Simulation summary

## CsCl-type ruthenium monosilicide, Sn-on-Si substitution (Sn_Si), 1 of 16 replaced
DFT (PBE) results
electronic density of states near the Fermi level (within about 0.4 eV): 0.174 states/eV per atom

## Nb2W2S7Se (Pm, monoclinic), neutral S vacancy (V_S) (site 2 of 7), supercell size: 24 atoms
GFN1-xTB (tight binding) results
electronic density of states near the Fermi level (within about 0.4 eV): 0.465 states/eV per atom

## ordered Ta0.5Nb0.5C (R-3m, rhombohedral), W-on-Nb substitution (W_Nb), 1 of 7 replaced
DFT (PBE) results
electronic density of states near the Fermi level (within about 0.4 eV): 0.352 states/eV per atom

## ordered Sn0.75Ge0.25 (Cc, monoclinic)
DFT (PBE) results
electronic density of states near the Fermi level (within about 0.4 eV): 0.282 states/eV per atom

## Mo2Pt4NiSi5 (Pm, monoclinic)
r2SCAN meta-GGA results
electronic density of states near the Fermi level (within about 0.4 eV): 0.430 states/eV per atom

## TaB (Cmcm), neutral B vacancy, 28-atom cell
r2SCAN meta-GGA results
electronic density of states near the Fermi level (within about 0.4 eV): 0.243 states/eV per atom

## ordered Zr0.25Ti0.75N (C2/m, monoclinic), Pb-on-Ti substitution (Pb_Ti) (site 1 of 2), with 16.7% lead
rev-vdW-DF2 results
electronic density of states near the Fermi level (within about 0.4 eV): 0.343 states/eV per atom

## HfTaNb2C4 (Cmmm, orthorhombic), O-on-C substitution (O_C) (next to 2 Hf, 2 Nb and 2 Ta), with 25% oxygen
DFT-LDA results
electronic density of states near the Fermi level (within about 0.4 eV): 0.293 states/eV per atom

## TiVO4 (I-4m2, tetragonal)
TPSS results
electronic density of states near the Fermi level (within about 0.4 eV): 0.428 states/eV per atom
degree of spin polarisation around EF: 93.08 %
maximum local spin moment: 0.968 μB

## Au2PbP2 (Cmcm, orthorhombic), Cd-on-Au substitution (Cd_Au) (2-fold site), 1 of 12 replaced
rSCAN results
electronic density of states near the Fermi level (within about 0.4 eV): 0.310 states/eV per atom

## NbTaV2O8 (Pm, monoclinic)
DFT (PBE) results
electronic density of states near the Fermi level (within about 0.4 eV): 0.397 states/eV per atom
degree of spin polarisation around EF: 75.13 %
maximum local spin moment: 1.766 μB

## alpha-gallium, neutral B in an interstitial position (B_i), supercell size: 32 atoms
MS2 results
electronic density of states near the Fermi level (within about 0.4 eV): 0.305 states/eV per atom